{"compound": "CaFeGe2O6", "space_group": "P2_1/c", "method": "r2SCAN+U", "shortest Ge–O distance [angstrom]": 1.71, "shortest Fe–O distance [angstrom]": 2.01, "shortest Ca–O distance [angstrom]": 2.36}